Computed values

At the SevenNet-0+D3(BJ) (machine-learned potential) level, monoclinic In4Ga4SSe7 (Pm) shows a polycrystalline shear modulus in the Voigt-Reuss-Hill approximation of 13.74 GPa, a VRH-averaged elastic modulus E of 36.10 GPa and a Poisson's ratio (Voigt–Reuss–Hill average) of 0.314.

At the MACE-MPA-0 (machine-learned potential) level, monoclinic MgCd4ZnSe5S (Pm) shows a polycrystalline shear modulus in the Voigt-Reuss-Hill approximation of 15.35 GPa, a VRH-averaged elastic modulus E of 41.23 GPa, a highest zone-center phonon frequency of the computed cell of 276.1 cm⁻¹, an excess enthalpy over a mechanical mixture of Pm MgCd4ZnSe6 and Pm MgCd4ZnS6 of 8.696 meV/atom, a Poisson's ratio (Voigt–Reuss–Hill average) of 0.343 and a polycrystalline longitudinal sound velocity of 3.659 km s⁻¹.

At the SevenNet-l3i5 (machine-learned potential) level, HfZr2N3 (Immm) shows a polycrystalline shear modulus in the Voigt-Reuss-Hill approximation of 122.9 GPa, a VRH-averaged elastic modulus E of 316.9 GPa, a Poisson's ratio (Voigt–Reuss–Hill average) of 0.289, a polycrystalline longitudinal sound velocity of 6.695 km s⁻¹, a polycrystalline shear wave velocity of 3.644 km s⁻¹ and a Debye characteristic temperature from elastic data of 527.9 K.

According to GFN1-xTB (tight binding), SnGe (F-43m) has a polycrystalline shear modulus in the Voigt-Reuss-Hill approximation of 22.64 GPa, a VRH-averaged elastic modulus E of 60.86 GPa, an elastic stiffness c11 of 86.52 GPa, an elastic stiffness c12 of 54.39 GPa and an elastic stiffness c44 of 28.49 GPa.

At the SevenNet-l3i5 (machine-learned potential) level, hexagonal ScIn2GaO6 (P-6m2) shows a polycrystalline shear modulus in the Voigt-Reuss-Hill approximation of 61.61 GPa, a VRH-averaged elastic modulus E of 162.8 GPa, an elastic stiffness c11 of 232.0 GPa, an elastic stiffness c12 of 132.4 GPa, an elastic stiffness c13 of 99.29 GPa and an elastic stiffness c33 of 243.2 GPa.

According to RPBE, monoclinic Cd5ZnSSe5 (Cm) has a polycrystalline shear modulus in the Voigt-Reuss-Hill approximation of 15.66 GPa, a VRH-averaged elastic modulus E of 41.91 GPa and a Poisson's ratio (Voigt–Reuss–Hill average) of 0.338.

At the EAM (force field) level, NiCuAl3 (P3m1) shows a polycrystalline shear modulus in the Voigt-Reuss-Hill approximation of 10.74 GPa, a VRH-averaged elastic modulus E of 30.95 GPa, an elastic stiffness c11 of 104.8 GPa, an elastic stiffness c12 of 98.54 GPa, an elastic stiffness c13 of 64.27 GPa and an elastic stiffness c33 of 125.5 GPa.

According to PET-OMat-S (machine-learned potential), monoclinic Co2AgCu4 (C2/m) has a polycrystalline shear modulus in the Voigt-Reuss-Hill approximation of 48.96 GPa, a VRH-averaged elastic modulus E of 131.6 GPa, a Poisson's ratio (Voigt–Reuss–Hill average) of 0.344, a polycrystalline longitudinal sound velocity of 4.746 km s⁻¹, a polycrystalline shear wave velocity of 2.317 km s⁻¹ and a Debye characteristic temperature from elastic data of 334.0 K.

According to PET-MAD-S 1.6 (machine-learned potential), cubic Rb2PtI6 (Fm-3m) has a polycrystalline shear modulus in the Voigt-Reuss-Hill approximation of 6.18 GPa, a VRH-averaged elastic modulus E of 15.59 GPa, an elastic stiffness c11 of 16.70 GPa, an elastic stiffness c12 of 8.00 GPa, an elastic stiffness c44 of 7.82 GPa and a Poisson's ratio (Voigt–Reuss–Hill average) of 0.262.

At the MACE-MPA-0 (machine-learned potential) level, monoclinic Ge3SnSi2N8 (Pm) shows a polycrystalline shear modulus in the Voigt-Reuss-Hill approximation of 66.93 GPa, a VRH-averaged elastic modulus E of 174.5 GPa, a highest zone-center phonon frequency of the computed cell of 868.5 cm⁻¹ and an excess enthalpy over a mechanical mixture of Pm Ge3Si3N8 and Pm Ge3Sn3N8 of 35.33 meV/atom.

At the MACE-MPA-0 (machine-learned potential) level, Al2Ga2PAs2Sb (Cm) shows a polycrystalline shear modulus in the Voigt-Reuss-Hill approximation of 31.87 GPa, a VRH-averaged elastic modulus E of 82.56 GPa, a highest zone-center phonon frequency of the computed cell of 369.0 cm⁻¹ and an excess enthalpy over a mechanical mixture of Cm Ga4PAs2Sb and Cm Al4PAs2Sb of 7.914 meV/atom.

According to MACE-MPA-0 (machine-learned potential), ScInAlGaO6 (R3) has a polycrystalline shear modulus in the Voigt-Reuss-Hill approximation of 81.44 GPa, a VRH-averaged elastic modulus E of 210.1 GPa, an elastic stiffness c11 of 322.4 GPa, an elastic stiffness c12 of 150.1 GPa, an elastic stiffness c13 of 91.23 GPa and an elastic stiffness c33 of 231.5 GPa.

According to r²SCAN, cubic Yb4SeS3 (Pm-3m) has a polycrystalline shear modulus in the Voigt-Reuss-Hill approximation of 51.94 GPa, a VRH-averaged elastic modulus E of 122.6 GPa, a highest zone-center phonon frequency of the computed cell of 251.7 cm⁻¹, an excess enthalpy over a mechanical mixture of Fm-3m YbSe and Fm-3m YbS of 16.99 meV/atom, a Poisson's ratio (Voigt–Reuss–Hill average) of 0.180 and a polycrystalline longitudinal sound velocity of 4.061 km s⁻¹.

According to PET-OMat-S (machine-learned potential), monoclinic RuNiGeSi (P21) has a polycrystalline shear modulus in the Voigt-Reuss-Hill approximation of 73.76 GPa, a VRH-averaged elastic modulus E of 194.2 GPa, a Poisson's ratio (Voigt–Reuss–Hill average) of 0.317, a polycrystalline longitudinal sound velocity of 5.746 km s⁻¹, a polycrystalline shear wave velocity of 2.977 km s⁻¹ and a Debye characteristic temperature from elastic data of 422.0 K.

According to MACE-MPA-0 (machine-learned potential), Sr4Pd8As4BiSbP2 (I4mm) has a polycrystalline shear modulus in the Voigt-Reuss-Hill approximation of 21.35 GPa, a VRH-averaged elastic modulus E of 58.06 GPa, a highest zone-center phonon frequency of the computed cell of 233.1 cm⁻¹, an excess enthalpy over a mechanical mixture of P4mm Sr2Pd4As2SbP and P4mm Sr2Pd4As2BiP of 0.545 meV/atom, a Poisson's ratio (Voigt–Reuss–Hill average) of 0.360 and a polycrystalline longitudinal sound velocity of 3.609 km s⁻¹.

At the SevenNet-0 (machine-learned potential) level, orthorhombic Ru4CoNiAl6 (Cmmm) shows a polycrystalline shear modulus in the Voigt-Reuss-Hill approximation of 53.86 GPa, a VRH-averaged elastic modulus E of 146.1 GPa, a Poisson's ratio (Voigt–Reuss–Hill average) of 0.356, a polycrystalline longitudinal sound velocity of 5.781 km s⁻¹, a polycrystalline shear wave velocity of 2.732 km s⁻¹ and a Debye characteristic temperature from elastic data of 388.1 K.

At the PET-OMAD-S (machine-learned potential) level, orthorhombic Al8Sb7As (Fmm2) shows a polycrystalline shear modulus in the Voigt-Reuss-Hill approximation of 29.68 GPa, a VRH-averaged elastic modulus E of 75.04 GPa, a highest zone-center phonon frequency of the computed cell of 339.7 cm⁻¹, a Poisson's ratio (Voigt–Reuss–Hill average) of 0.264, a Vickers hardness HV from an empirical formula of 4.481 GPa and a polycrystalline longitudinal sound velocity of 4.698 km s⁻¹.

According to PET-OMat-S+D3(BJ) (machine-learned potential), triclinic Sn2Si3C4Ge (P1) has a polycrystalline shear modulus in the Voigt-Reuss-Hill approximation of 101.0 GPa, a VRH-averaged elastic modulus E of 246.1 GPa, a highest zone-center phonon frequency of the computed cell of 759.5 cm⁻¹ and an excess enthalpy over a mechanical mixture of I-4 Si5C4Ge and I-4 Sn5C4Ge of 37.73 meV/atom.

At the PET-OMat-S (machine-learned potential) level, tetragonal Hf5Co4Ni (P4/mmm) shows a polycrystalline shear modulus in the Voigt-Reuss-Hill approximation of 52.25 GPa, a VRH-averaged elastic modulus E of 139.8 GPa, an elastic stiffness c11 of 213.5 GPa, an elastic stiffness c12 of 104.8 GPa, an elastic stiffness c13 of 110.8 GPa and an elastic stiffness c33 of 216.3 GPa.

According to PET-OMAD-S (machine-learned potential), hexagonal TiMoN2 (P-6m2) has a polycrystalline shear modulus in the Voigt-Reuss-Hill approximation of 194.0 GPa, a VRH-averaged elastic modulus E of 478.1 GPa, an elastic stiffness c11 of 548.0 GPa, an elastic stiffness c12 of 160.5 GPa, an elastic stiffness c13 of 156.0 GPa and an elastic stiffness c33 of 641.8 GPa.

At the PBE level, tetragonal Ag2AlF5 (P4/mmm) (remark: doubtful: the cell is unstable against strain in DFT) shows a polycrystalline shear modulus in the Voigt-Reuss-Hill approximation of 11.71 GPa, a VRH-averaged elastic modulus E of 32.36 GPa, an elastic stiffness c11 of 76.32 GPa, an elastic stiffness c12 of 9.26 GPa, an elastic stiffness c13 of 31.44 GPa and an elastic stiffness c33 of 146.2 GPa.

According to revPBE+D3(BJ), Cd2TeSe (P-4m2) has a polycrystalline shear modulus in the Voigt-Reuss-Hill approximation of 12.26 GPa, a VRH-averaged elastic modulus E of 33.84 GPa, an excess enthalpy over a mechanical mixture of F-43m CdTe and F-43m CdSe of 10.99 meV/atom, a Poisson's ratio (Voigt–Reuss–Hill average) of 0.380, a polycrystalline longitudinal sound velocity of 3.324 km s⁻¹ and a polycrystalline shear wave velocity of 1.461 km s⁻¹.

At the PBEsol level, tetragonal BaSrHf2O6 (I-42m) shows a polycrystalline shear modulus in the Voigt-Reuss-Hill approximation of 101.1 GPa, a VRH-averaged elastic modulus E of 251.3 GPa, an elastic stiffness c11 of 272.7 GPa, an elastic stiffness c12 of 91.63 GPa and an elastic stiffness c13 of 97.18 GPa.

At the PET-OMat-S (machine-learned potential) level, tetragonal SrAgCoAs2 (P4/nmm) shows a polycrystalline shear modulus in the Voigt-Reuss-Hill approximation of 37.61 GPa, a VRH-averaged elastic modulus E of 97.33 GPa, an elastic stiffness c11 of 126.5 GPa, an elastic stiffness c12 of 49.75 GPa, an elastic stiffness c13 of 57.15 GPa and an elastic stiffness c33 of 127.9 GPa.